Relaxed structures from a DFT study of the reaction O-Co(iPr-amd)* + H2 → O-CoH* + HiPr-amd (co-reactant's ligand exchange; following O-H* + Co(iPr-amd)2 → O-Co(iPr-amd)* + HiPr-amd; the grafted Co is bonded to one O and one OH of the surface; iPr-amd = N,N'-diisopropylacetamidinato) on α-cristobalite SiO2(101) with 4.9 single silanols per nm²

They can include metastable forms and reference structures, such as a clean host or a free molecule. Learned potentials proposed many of the starting structures, and made any amorphous part.

A slab (C8CoH34N2O64Si32, net moment 1 μB), relaxed in r2SCAN+rVV10 with the first 40 atoms held:
141
Lattice="12.8567 0 0 -2.0524 12.6918 0 0 0 25" pbc="T T F"
H 7.08 2.814 6
H 3.353 5.987 6
H -0.375 9.16 6
H 8.755 12.333 6
H 1.73 0.184 6.474
H 10.859 3.357 6.474
H 7.132 6.53 6.474
H 3.405 9.703 6.474
O 5.86 1.102 7.332
O 2.133 4.275 7.332
O 11.262 7.448 7.332
O 7.535 10.621 7.332
Si 6.589 2.542 7.355
Si 2.862 5.715 7.355
Si -0.866 8.888 7.355
Si 8.264 12.061 7.355
Si 2.254 0.294 7.843
O 9.266 0.518 7.774
Si 11.383 3.467 7.843
O 5.539 3.691 7.774
Si 7.656 6.64 7.843
O 1.812 6.864 7.774
Si 3.929 9.813 7.843
O 10.942 10.037 7.774
O 0 2.816 7.898
O 9.129 5.989 7.898
O 5.402 9.162 7.898
O 1.675 12.335 7.898
Si 5.232 0.017 8.345
O 2.383 1.84 8.29
Si 1.505 3.19 8.345
O 11.512 5.013 8.29
Si 10.634 6.363 8.345
O 7.785 8.186 8.29
Si 6.907 9.536 8.345
O 4.058 11.358 8.29
O 7.806 2.577 8.414
O 4.078 5.75 8.414
O 0.351 8.923 8.414
O 9.48 12.096 8.414
Si 9.109 1.721 8.846
Si 5.38 4.896 8.847
O 10.407 2.679 8.864
O 6.681 5.851 8.863
Si 1.649 8.062 8.854
O 2.952 9.019 8.862
Si 10.777 11.236 8.855
O -0.778 12.194 8.862
O 1.506 3.817 9.828
O 10.654 7.011 9.821
O 6.934 10.187 9.818
O 5.244 0.629 9.859
O 8.926 1.142 10.343
O 5.211 4.324 10.347
O 1.464 7.448 10.334
O 10.555 10.658 10.345
O 9.178 5.366 11.234
O 5.433 8.535 11.201
Si 6.243 9.934 11.243
O 1.619 11.7 11.188
Si 4.499 0.383 11.276
O 0.011 2.173 11.256
Si 0.816 3.581 11.262
Si 9.972 6.78 11.257
O -0.19 4.805 11.583
O 8.951 7.986 11.583
O 5.225 11.151 11.565
O 3.586 1.651 11.676
Si 9.372 1.377 11.879
Si 5.665 4.575 11.879
Si 1.917 7.711 11.87
Si 11.043 10.855 11.881
O -0.367 10.203 12.101
O 10.82 0.745 12.19
O 9.498 2.943 12.243
O 7.126 3.955 12.176
O 5.792 6.144 12.234
O 3.39 7.102 12.15
O 2.026 9.279 12.175
O -1.705 12.427 12.243
Si 12.382 1.111 12.392
O 1.971 3.598 12.389
Si 8.681 4.326 12.377
O 11.122 6.791 12.394
Si 4.932 7.504 12.357
O 7.382 9.951 12.387
Si 1.173 10.651 12.384
O 5.615 0.262 12.5
Si -0.406 5.93 12.732
Si 8.711 9.098 12.739
Si 5.022 12.233 12.738
O 8.243 0.646 12.787
Si 3.326 2.814 12.792
O 4.59 3.826 12.816
O 0.865 6.921 12.821
O 9.969 10.101 12.837
O 8.944 4.992 13.844
O 5.178 8.211 13.807
O 1.437 11.29 13.8
O -0.232 1.779 13.86
H 9.869 4.984 14.137
O -0.765 5.204 14.149
H 6.095 8.213 14.118
O 8.35 8.36 14.147
H 0.662 1.708 14.218
H 4.751 10.582 14.243
O 4.893 11.538 14.207
O 3.041 2.247 14.274
H 6.692 2.346 14.277
H -0.338 4.361 14.335
H 8.736 7.492 14.307
Co 2.65 12.538 14.45
H 3.849 1.984 14.791
H 2.583 9.482 15.126
C 6.515 2.291 15.356
H 5.218 4.035 15.378
H 3.042 8.941 15.357
N 5.392 1.357 15.479
H 6.947 4.398 15.46
H 8.027 0.77 15.696
H 8.64 2.43 15.693
C 6.169 3.714 15.804
C 7.807 1.793 16.001
H 0.999 10.792 16.336
N 2.118 12.464 16.268
C 4.933 0.782 16.618
H -0.505 12.688 16.683
H 6.109 3.803 16.89
H 7.752 1.828 17.091
C 1.3 11.56 17.054
C 0.024 12.252 17.531
H 2.993 10.45 17.83
C 5.246 1.209 18.017
H 5.579 2.242 18.048
H -0.637 11.534 18.019
H 2.294 0.357 18.245
C 2.05 10.865 18.189
H 6.036 0.58 18.434
H 1.445 10.044 18.579
H 4.368 1.103 18.653
H 2.261 11.541 19.019

A slab (C8CoH32N2O64Si32, net moment 1 μB), relaxed in r2SCAN+rVV10 with the first 40 atoms held:
139
Lattice="12.8567 0 0 -2.0524 12.6918 0 0 0 25" pbc="T T F"
H 7.08 2.814 6
H 3.353 5.987 6
H -0.375 9.16 6
H 8.755 12.333 6
H 1.73 0.184 6.474
H 10.859 3.357 6.474
H 7.132 6.53 6.474
H 3.405 9.703 6.474
O 5.86 1.102 7.332
O 2.133 4.275 7.332
O 11.262 7.448 7.332
O 7.535 10.621 7.332
Si 6.589 2.542 7.355
Si 2.862 5.715 7.355
Si -0.866 8.888 7.355
Si 8.264 12.061 7.355
Si 2.254 0.294 7.843
O 9.266 0.518 7.774
Si 11.383 3.467 7.843
O 5.539 3.691 7.774
Si 7.656 6.64 7.843
O 1.812 6.864 7.774
Si 3.929 9.813 7.843
O 10.942 10.037 7.774
O 0 2.816 7.898
O 9.129 5.989 7.898
O 5.402 9.162 7.898
O 1.675 12.335 7.898
Si 5.232 0.017 8.345
O 2.383 1.84 8.29
Si 1.505 3.19 8.345
O 11.512 5.013 8.29
Si 10.634 6.363 8.345
O 7.785 8.186 8.29
Si 6.907 9.536 8.345
O 4.058 11.358 8.29
O 7.806 2.577 8.414
O 4.078 5.75 8.414
O 0.351 8.923 8.414
O 9.48 12.096 8.414
Si 9.109 1.721 8.846
O 10.407 2.679 8.866
Si 5.376 4.892 8.86
O 6.681 5.845 8.864
Si 1.648 8.063 8.854
O 2.955 9.016 8.863
Si 10.78 11.237 8.857
O -0.778 12.196 8.861
O 5.237 0.661 9.843
O 1.506 3.856 9.804
O 10.654 7.005 9.823
O 6.943 10.163 9.828
O 8.932 1.136 10.342
O 1.443 7.472 10.342
O 5.189 4.336 10.372
O 10.583 10.666 10.354
O 1.691 11.651 11.141
O 0.08 2.166 11.229
Si 0.841 3.598 11.241
O 9.178 5.348 11.224
O 5.495 8.459 11.223
Si 4.519 0.363 11.261
Si 9.973 6.763 11.258
Si 6.27 9.879 11.257
O -0.199 4.788 11.581
O 8.958 7.971 11.593
O 5.227 11.076 11.576
O 3.554 1.573 11.721
Si 9.398 1.358 11.874
Si 5.636 4.523 11.921
Si 1.905 7.706 11.879
Si 11.073 10.866 11.89
O 3.379 7.086 12.119
O -0.328 10.237 12.129
O 10.865 0.769 12.168
O 7.121 3.939 12.174
O 2.031 9.262 12.238
O 9.482 2.922 12.255
O 2.033 3.66 12.32
O 5.736 6.079 12.342
O -1.682 12.436 12.262
O 5.686 0.283 12.433
Si 12.425 1.134 12.383
Si 8.675 4.313 12.37
O 11.12 6.772 12.398
Si 4.915 7.468 12.38
O 7.407 9.934 12.402
Si 1.223 10.669 12.386
Si -0.409 5.908 12.735
Si 5.049 12.197 12.711
O 8.311 0.563 12.783
Si 3.285 2.759 12.808
O 0.86 6.901 12.826
Si 8.743 9.087 12.752
O 10.001 10.093 12.834
O 4.607 3.701 12.863
O -0.184 1.84 13.831
O 8.955 4.991 13.829
O 5.102 8.223 13.818
O 1.532 11.391 13.751
H 0.748 1.875 14.114
H 9.883 4.984 14.11
O -0.765 5.168 14.146
O 2.731 2.231 14.233
H 7.011 2.37 14.225
H 6.002 8.219 14.172
O 8.406 8.357 14.168
H 4.688 10.571 14.214
O 4.819 11.53 14.187
H -0.394 4.289 14.287
H 8.777 7.48 14.313
Co 2.727 12.685 14.385
H 3.152 1.575 14.844
C 6.803 2.303 15.296
H 5.512 4.041 15.296
H -0.344 11.679 15.344
N 5.668 1.389 15.384
H 7.236 4.403 15.47
H 8.285 0.754 15.623
H 8.915 2.405 15.721
C 6.443 3.714 15.761
N 3.867 0.388 16.023
C 8.065 1.765 15.968
H 1.723 10.369 16.133
H 1.182 0.407 16.267
C -0.393 12.12 16.341
C 4.921 1.128 16.435
H 6.328 3.776 16.844
C 1.014 12.244 16.912
H -1.013 11.486 16.977
H 7.968 1.742 17.056
C 1.666 10.876 17.098
H 2.679 10.972 17.497
H 1.083 10.259 17.785
H 3.004 0.053 17.887
C 5.136 1.523 17.861
H 6.057 2.078 17.992
H 4.3 2.131 18.214
H 5.176 0.63 18.488

A slab (C8CoH32N2O64Si32, net moment 3 μB), relaxed in r2SCAN+rVV10 with the first 40 atoms held:
139
Lattice="12.8567 0 0 -2.0524 12.6918 0 0 0 25" pbc="T T F"
H 7.08 2.814 6
H 3.353 5.987 6
H -0.375 9.16 6
H 8.755 12.333 6
H 1.73 0.184 6.474
H 10.859 3.357 6.474
H 7.132 6.53 6.474
H 3.405 9.703 6.474
O 5.86 1.102 7.332
O 2.133 4.275 7.332
O 11.262 7.448 7.332
O 7.535 10.621 7.332
Si 6.589 2.542 7.355
Si 2.862 5.715 7.355
Si -0.866 8.888 7.355
Si 8.264 12.061 7.355
Si 2.254 0.294 7.843
O 9.266 0.518 7.774
Si 11.383 3.467 7.843
O 5.539 3.691 7.774
Si 7.656 6.64 7.843
O 1.812 6.864 7.774
Si 3.929 9.813 7.843
O 10.942 10.037 7.774
O 0 2.816 7.898
O 9.129 5.989 7.898
O 5.402 9.162 7.898
O 1.675 12.335 7.898
Si 5.232 0.017 8.345
O 2.383 1.84 8.29
Si 1.505 3.19 8.345
O 11.512 5.013 8.29
Si 10.634 6.363 8.345
O 7.785 8.186 8.29
Si 6.907 9.536 8.345
O 4.058 11.358 8.29
O 7.806 2.577 8.414
O 4.078 5.75 8.414
O 0.351 8.923 8.414
O 9.48 12.096 8.414
Si 5.38 4.897 8.848
Si 9.105 1.718 8.855
O 10.407 2.674 8.866
O 6.682 5.851 8.863
Si 1.649 8.063 8.852
O 2.953 9.018 8.863
Si 10.778 11.236 8.854
O -0.778 12.194 8.863
O 5.233 0.672 9.825
O 1.525 3.803 9.838
O 10.66 7.003 9.823
O 6.935 10.19 9.819
O 1.457 7.45 10.332
O 10.564 10.656 10.344
O 8.914 1.148 10.36
O 5.206 4.342 10.353
O 9.231 5.308 11.228
O 5.475 8.503 11.198
O 1.715 11.696 11.199
Si 4.544 0.415 11.265
O 0.05 2.146 11.263
Si 0.851 3.556 11.28
Si 9.994 6.739 11.261
Si 6.268 9.912 11.253
O -0.159 4.777 11.603
O 8.955 7.928 11.601
O 5.231 11.1 11.612
O 3.57 1.638 11.665
Si 9.387 1.337 11.899
Si 5.671 4.568 11.885
Si 1.931 7.699 11.862
Si 11.078 10.832 11.874
O 3.406 7.081 12.116
O -0.314 10.211 12.065
O 10.852 0.724 12.155
O 7.138 3.951 12.153
O 2.064 9.264 12.18
O 9.484 2.895 12.305
O 5.8 6.129 12.283
O -1.681 12.398 12.267
O 5.735 0.42 12.382
Si 12.408 1.086 12.391
O 1.986 3.563 12.43
Si 8.692 4.299 12.383
O 11.15 6.767 12.392
Si 4.94 7.492 12.353
O 7.422 9.929 12.384
Si 1.228 10.649 12.37
Si -0.378 5.912 12.74
Si 8.744 9.061 12.742
Si 4.998 12.249 12.714
O 8.328 0.532 12.839
Si 3.352 2.776 12.807
O 4.597 3.811 12.816
O 0.889 6.911 12.823
O 10.021 10.046 12.825
O 8.945 5.011 13.832
O 5.148 8.24 13.797
O 1.48 11.279 13.788
O -0.224 1.748 13.866
H 9.864 4.99 14.138
H 6.05 8.2 14.144
H 0.658 1.638 14.243
O -0.728 5.197 14.165
O 8.389 8.342 14.161
H 4.797 10.562 14.195
O 4.629 11.517 14.162
O 3.099 2.166 14.28
H -0.316 4.344 14.339
H 8.72 7.446 14.289
H 6.856 2.177 14.376
H 3.845 1.864 14.849
H 5.79 3.468 14.932
Co 2.674 12.088 14.955
C 6.602 2.808 15.232
H 7.473 3.421 15.466
H -0.719 11.98 15.498
H 0.585 9.839 15.942
H 7.764 0.488 16.137
N 5.098 1.068 16.057
C 6.205 1.954 16.421
C -0.771 12.15 16.576
N 1.659 12.152 16.67
H 1.227 0.535 16.754
C 7.39 1.137 16.933
C 4.258 0.606 17.013
C 0.535 10.045 17.014
H -1.685 11.69 16.959
H 5.877 2.628 17.224
C 0.469 11.55 17.239
H 8.205 1.789 17.255
H -0.348 9.554 17.424
H 1.422 9.621 17.488
H 7.101 0.505 17.775
H 3.76 2.386 18.087
C 3.994 1.34 18.292
H 0.426 11.739 18.321
H 3.171 0.894 18.844
H 4.882 1.324 18.927

A slab (C8CoH32N2O64Si32, net moment 3 μB), relaxed in r2SCAN+rVV10 with the first 40 atoms held:
139
Lattice="12.8567 0 0 -2.0524 12.6918 0 0 0 25" pbc="T T F"
H 7.08 2.814 6
H 3.353 5.987 6
H -0.375 9.16 6
H 8.755 12.333 6
H 1.73 0.184 6.474
H 10.859 3.357 6.474
H 7.132 6.53 6.474
H 3.405 9.703 6.474
O 5.86 1.102 7.332
O 2.133 4.275 7.332
O 11.262 7.448 7.332
O 7.535 10.621 7.332
Si 6.589 2.542 7.355
Si 2.862 5.715 7.355
Si -0.866 8.888 7.355
Si 8.264 12.061 7.355
Si 2.254 0.294 7.843
O 9.266 0.518 7.774
Si 11.383 3.467 7.843
O 5.539 3.691 7.774
Si 7.656 6.64 7.843
O 1.812 6.864 7.774
Si 3.929 9.813 7.843
O 10.942 10.037 7.774
O 0 2.816 7.898
O 9.129 5.989 7.898
O 5.402 9.162 7.898
O 1.675 12.335 7.898
Si 5.232 0.017 8.345
O 2.383 1.84 8.29
Si 1.505 3.19 8.345
O 11.512 5.013 8.29
Si 10.634 6.363 8.345
O 7.785 8.186 8.29
Si 6.907 9.536 8.345
O 4.058 11.358 8.29
O 7.806 2.577 8.414
O 4.078 5.75 8.414
O 0.351 8.923 8.414
O 9.48 12.096 8.414
Si 9.107 1.719 8.853
O 10.406 2.676 8.866
Si 5.38 4.896 8.851
O 6.681 5.851 8.863
Si 1.649 8.064 8.853
O 2.954 9.018 8.862
Si 10.779 11.236 8.855
O -0.778 12.195 8.862
O 5.222 0.659 9.83
O 1.519 3.824 9.827
O 10.647 7 9.826
O 6.941 10.188 9.818
O 1.457 7.465 10.339
O 10.577 10.654 10.346
O 8.922 1.144 10.356
O 5.21 4.344 10.359
O 0.037 2.177 11.248
O 5.456 8.523 11.2
Si 6.255 9.928 11.244
Si 4.53 0.431 11.273
Si 0.834 3.589 11.263
O 9.189 5.346 11.257
Si 9.975 6.765 11.267
O 1.69 11.719 11.261
O 3.57 1.673 11.643
O -0.18 4.808 11.58
O 8.954 7.972 11.597
O 5.225 11.132 11.571
Si 9.391 1.354 11.893
Si 5.657 4.578 11.898
Si 1.919 7.718 11.873
Si 11.073 10.857 11.879
O 3.393 7.1 12.132
O -0.329 10.227 12.114
O 10.855 0.752 12.172
O 7.118 3.955 12.192
O 2.047 9.28 12.204
O -1.678 12.429 12.238
O 9.478 2.917 12.278
O 5.787 6.144 12.28
O 5.729 0.435 12.384
Si 12.414 1.116 12.384
O 1.974 3.609 12.405
Si 8.675 4.311 12.399
O 11.129 6.787 12.4
Si 4.929 7.509 12.358
O 7.396 9.953 12.389
Si 1.211 10.662 12.43
Si -0.396 5.927 12.734
Si 8.729 9.1 12.741
Si 5.003 12.266 12.689
O 8.325 0.554 12.828
Si 3.324 2.801 12.792
O 4.582 3.823 12.829
O 0.872 6.924 12.825
O 9.995 10.095 12.828
O 5.149 8.257 13.8
O -0.191 1.778 13.853
O 8.933 4.978 13.866
O 1.468 11.264 13.863
O -0.746 5.194 14.15
H 6.053 8.211 14.144
H 4.822 10.547 14.148
O 4.658 11.504 14.127
H 0.71 1.706 14.197
O 3.038 2.172 14.247
H 9.856 4.971 14.161
O 8.369 8.381 14.16
H 6.34 2.347 14.289
H -0.325 4.345 14.321
H 8.765 7.521 14.333
H 3.816 1.843 14.783
Co 2.758 12.123 14.89
H 6.569 4.442 15.342
C 6.268 2.313 15.38
H 4.876 3.982 15.547
H 7.912 0.904 15.561
N 5.241 1.29 15.628
H 8.402 2.604 15.556
C 5.899 3.73 15.829
C 7.642 1.902 15.907
H 1.109 9.983 16.614
N 2.283 12.349 16.808
C 4.838 0.875 16.852
H 6.009 3.864 16.906
H -0.38 12.047 16.877
H 7.671 1.903 17
H 2.566 9.826 17.605
C 1.541 10.2 17.594
C 1.51 11.7 17.85
C 0.078 12.23 17.851
H 2.109 0.613 18.041
H 4.267 2.582 17.988
C 4.909 1.706 18.097
H 5.922 2.069 18.261
H 0.968 9.665 18.353
H -0.523 11.733 18.616
H 1.963 11.892 18.833
H 4.591 1.144 18.971

A slab (CoH16O64Si32, net moment 1 μB), relaxed in r2SCAN+rVV10 with the first 40 atoms held:
113
Lattice="12.8567 0 0 -2.0524 12.6918 0 0 0 25" pbc="T T F"
H 7.08 2.814 6
H 3.353 5.987 6
H -0.375 9.16 6
H 8.755 12.333 6
H 1.73 0.184 6.474
H 10.859 3.357 6.474
H 7.132 6.53 6.474
H 3.405 9.703 6.474
O 5.86 1.102 7.332
O 2.133 4.275 7.332
O 11.262 7.448 7.332
O 7.535 10.621 7.332
Si 6.589 2.542 7.355
Si 2.862 5.715 7.355
Si -0.866 8.888 7.355
Si 8.264 12.061 7.355
Si 2.254 0.294 7.843
O 9.266 0.518 7.774
Si 11.383 3.467 7.843
O 5.539 3.691 7.774
Si 7.656 6.64 7.843
O 1.812 6.864 7.774
Si 3.929 9.813 7.843
O 10.942 10.037 7.774
O 0 2.816 7.898
O 9.129 5.989 7.898
O 5.402 9.162 7.898
O 1.675 12.335 7.898
Si 5.232 0.017 8.345
O 2.383 1.84 8.29
Si 1.505 3.19 8.345
O 11.512 5.013 8.29
Si 10.634 6.363 8.345
O 7.785 8.186 8.29
Si 6.907 9.536 8.345
O 4.058 11.358 8.29
O 7.806 2.577 8.414
O 4.078 5.75 8.414
O 0.351 8.923 8.414
O 9.48 12.096 8.414
Si 9.109 1.724 8.842
O 10.409 2.678 8.864
Si 5.375 4.892 8.86
O 6.68 5.845 8.864
Si 1.644 8.065 8.857
O 2.957 9.011 8.864
Si 10.776 11.237 8.851
O -0.774 12.19 8.863
O 1.541 3.834 9.82
O 10.649 7.009 9.821
O 6.949 10.128 9.847
O 5.301 0.611 9.852
O 8.932 1.155 10.343
O 10.529 10.678 10.34
O 5.172 4.337 10.367
O 1.4 7.508 10.352
O 0.091 2.138 11.199
O 9.158 5.361 11.214
O 1.762 11.58 11.173
Si 4.578 0.302 11.259
Si 0.875 3.556 11.257
Si 9.978 6.76 11.262
O 5.5 8.466 11.296
Si 6.315 9.864 11.3
O 3.584 1.524 11.595
O -0.154 4.745 11.608
O 8.978 7.972 11.621
O 5.314 11.103 11.617
Si 9.428 1.405 11.861
Si 5.624 4.499 11.917
Si 1.872 7.689 11.891
Si 11.054 10.867 11.861
O 3.347 7.047 12.048
O -0.351 10.202 12.004
O 10.878 0.772 12.136
O 7.115 3.921 12.13
O 9.519 2.966 12.242
O -1.653 12.43 12.249
O 1.986 9.23 12.341
Si 12.438 1.119 12.359
O 2.04 3.535 12.377
Si 8.656 4.328 12.362
O 5.684 6.05 12.375
O 11.138 6.727 12.383
Si 4.868 7.445 12.387
Si 1.162 10.634 12.386
O 5.709 0.263 12.467
O 7.436 9.893 12.457
Si 3.337 2.639 12.747
Si 5.108 12.261 12.701
O 8.343 0.637 12.795
O 4.61 3.636 12.841
Si -0.407 5.862 12.755
O 0.861 6.86 12.847
Si 8.798 9.068 12.808
O 10.01 10.129 12.842
O -0.192 1.829 13.809
O 8.851 5.017 13.823
O 5.024 8.233 13.806
O 1.273 11.455 13.755
O 2.989 1.875 14.14
H 3.132 0.914 14.156
H 0.704 1.766 14.171
H 9.755 5.048 14.165
O -0.763 5.128 14.162
O 4.912 11.592 14.22
H -0.452 4.223 14.281
H 8.466 7.429 14.289
O 8.688 8.365 14.255
Co 2.989 11.539 14.338
H 5.362 10.762 14.433
H 4.531 7.913 14.565
H 2.923 10.505 15.367

A slab (CoH16O64Si32, net moment 3 μB), relaxed in r2SCAN+rVV10 with the first 40 atoms held:
113
Lattice="12.8567 0 0 -2.0524 12.6918 0 0 0 25" pbc="T T F"
H 7.08 2.814 6
H 3.353 5.987 6
H -0.375 9.16 6
H 8.755 12.333 6
H 1.73 0.184 6.474
H 10.859 3.357 6.474
H 7.132 6.53 6.474
H 3.405 9.703 6.474
O 5.86 1.102 7.332
O 2.133 4.275 7.332
O 11.262 7.448 7.332
O 7.535 10.621 7.332
Si 6.589 2.542 7.355
Si 2.862 5.715 7.355
Si -0.866 8.888 7.355
Si 8.264 12.061 7.355
Si 2.254 0.294 7.843
O 9.266 0.518 7.774
Si 11.383 3.467 7.843
O 5.539 3.691 7.774
Si 7.656 6.64 7.843
O 1.812 6.864 7.774
Si 3.929 9.813 7.843
O 10.942 10.037 7.774
O 0 2.816 7.898
O 9.129 5.989 7.898
O 5.402 9.162 7.898
O 1.675 12.335 7.898
Si 5.232 0.017 8.345
O 2.383 1.84 8.29
Si 1.505 3.19 8.345
O 11.512 5.013 8.29
Si 10.634 6.363 8.345
O 7.785 8.186 8.29
Si 6.907 9.536 8.345
O 4.058 11.358 8.29
O 7.806 2.577 8.414
O 4.078 5.75 8.414
O 0.351 8.923 8.414
O 9.48 12.096 8.414
Si 9.108 1.72 8.851
O 10.407 2.676 8.865
Si 5.378 4.895 8.855
O 6.681 5.849 8.862
Si 1.649 8.063 8.852
O 2.952 9.02 8.862
Si 10.778 11.236 8.855
O -0.776 12.193 8.863
O 5.231 0.637 9.845
O 1.514 3.834 9.821
O 10.65 7.01 9.821
O 6.945 10.188 9.817
O 1.459 7.454 10.334
O 10.57 10.654 10.345
O 8.927 1.146 10.354
O 5.2 4.345 10.364
O 9.19 5.357 11.24
O 5.449 8.527 11.195
Si 6.257 9.925 11.241
Si 4.525 0.427 11.283
O 0.063 2.179 11.255
Si 0.838 3.603 11.262
Si 9.975 6.775 11.261
O 1.663 11.729 11.286
O -0.186 4.811 11.586
O 8.953 7.982 11.59
O 5.234 11.142 11.56
O 3.589 1.683 11.652
Si 9.406 1.373 11.885
Si 5.664 4.575 11.901
Si 1.92 7.708 11.867
Si 11.057 10.857 11.88
O 3.396 7.101 12.131
O -0.349 10.211 12.114
O 10.866 0.763 12.166
O 7.129 3.956 12.164
O 2.041 9.277 12.181
O -1.674 12.428 12.235
O 9.495 2.935 12.262
O 5.789 6.144 12.276
O 5.705 0.391 12.43
Si 12.427 1.121 12.389
O 1.999 3.649 12.383
Si 8.681 4.324 12.387
O 11.13 6.798 12.393
Si 4.932 7.509 12.357
O 7.388 9.952 12.392
Si 1.187 10.639 12.423
Si -0.401 5.935 12.737
Si 8.722 9.097 12.745
Si 5.031 12.272 12.68
O 8.328 0.58 12.816
Si 3.328 2.822 12.789
O 4.603 3.817 12.85
O 0.873 6.924 12.822
O 9.98 10.103 12.831
O 8.93 5.003 13.846
O 5.157 8.265 13.793
O -0.182 1.778 13.856
O 1.456 11.2 13.883
O 4.697 11.512 14.128
H 0.722 1.728 14.198
O 2.962 2.185 14.227
H 9.84 4.962 14.175
O -0.758 5.219 14.156
H 6.05 8.184 14.158
O 8.359 8.373 14.157
H 4.893 10.563 14.186
H 8.759 7.517 14.341
H -0.301 4.401 14.378
Co 2.802 12.186 14.644
H 3.656 1.693 14.72
H 4.851 0.869 15.408

A slab (CoH16O64Si32, net moment 3 μB), relaxed in r2SCAN+rVV10 with the first 40 atoms held:
113
Lattice="12.8567 0 0 -2.0524 12.6918 0 0 0 25" pbc="T T F"
H 7.08 2.814 6
H 3.353 5.987 6
H -0.375 9.16 6
H 8.755 12.333 6
H 1.73 0.184 6.474
H 10.859 3.357 6.474
H 7.132 6.53 6.474
H 3.405 9.703 6.474
O 5.86 1.102 7.332
O 2.133 4.275 7.332
O 11.262 7.448 7.332
O 7.535 10.621 7.332
Si 6.589 2.542 7.355
Si 2.862 5.715 7.355
Si -0.866 8.888 7.355
Si 8.264 12.061 7.355
Si 2.254 0.294 7.843
O 9.266 0.518 7.774
Si 11.383 3.467 7.843
O 5.539 3.691 7.774
Si 7.656 6.64 7.843
O 1.812 6.864 7.774
Si 3.929 9.813 7.843
O 10.942 10.037 7.774
O 0 2.816 7.898
O 9.129 5.989 7.898
O 5.402 9.162 7.898
O 1.675 12.335 7.898
Si 5.232 0.017 8.345
O 2.383 1.84 8.29
Si 1.505 3.19 8.345
O 11.512 5.013 8.29
Si 10.634 6.363 8.345
O 7.785 8.186 8.29
Si 6.907 9.536 8.345
O 4.058 11.358 8.29
O 7.806 2.577 8.414
O 4.078 5.75 8.414
O 0.351 8.923 8.414
O 9.48 12.096 8.414
Si 9.106 1.72 8.849
O 10.407 2.675 8.865
Si 5.377 4.891 8.857
O 6.679 5.847 8.864
Si 1.65 8.068 8.859
O 2.957 9.018 8.862
Si 10.778 11.238 8.852
O -0.776 12.193 8.863
O 5.277 0.652 9.823
O 1.523 3.825 9.828
O 10.644 7.002 9.825
O 6.928 10.168 9.829
O 8.917 1.142 10.347
O 10.562 10.666 10.346
O 5.184 4.32 10.358
O 1.455 7.533 10.372
Si 4.554 0.389 11.236
O 0.042 2.182 11.245
O 9.163 5.358 11.244
O 5.47 8.499 11.249
O 1.724 11.668 11.184
Si 0.85 3.588 11.272
Si 9.964 6.767 11.264
Si 6.253 9.914 11.265
O 3.548 1.612 11.537
O -0.148 4.812 11.606
O 8.956 7.985 11.598
O 5.231 11.13 11.589
Si 9.392 1.37 11.878
Si 5.632 4.513 11.905
Si 1.906 7.75 11.917
Si 11.053 10.874 11.877
O -0.339 10.252 12.093
O 10.851 0.753 12.151
O 9.492 2.934 12.249
O 7.112 3.924 12.158
O 3.377 7.132 12.159
O -1.681 12.443 12.246
O 5.725 6.076 12.298
O 2.022 9.305 12.334
O 5.71 0.409 12.386
Si 12.402 1.129 12.38
O 2.006 3.574 12.404
Si 8.659 4.312 12.383
O 11.121 6.777 12.394
Si 4.928 7.475 12.397
O 7.399 9.96 12.406
Si 1.188 10.702 12.399
Si 3.323 2.687 12.731
Si 5.009 12.287 12.686
O 8.324 0.579 12.816
O 4.588 3.695 12.835
Si -0.403 5.932 12.751
O 0.853 6.943 12.845
Si 8.731 9.102 12.752
O 9.995 10.105 12.833
O -0.228 1.798 13.848
O 8.901 4.981 13.847
O 5.169 8.177 13.848
O 1.423 11.488 13.773
H 3.172 0.911 14.07
O 3.019 1.87 14.105
O 4.702 11.55 14.15
H 0.671 1.74 14.199
H 9.809 4.941 14.179
O -0.763 5.21 14.166
H 6.058 8.085 14.217
O 8.382 8.387 14.171
H -0.337 4.371 14.367
H 8.812 7.551 14.377
H 5.274 10.808 14.389
Co 2.819 11.192 14.972
H 3.064 10.475 16.322
